DFT results

| formula | space group | theory | calculated band gap [eV] |
|---|---|---|---|
| In22MnSiAs8Se24 | Cm | HSE06 | 0.91 |
| PtPd2Nb | I4/mmm | r²SCAN | 0.00 |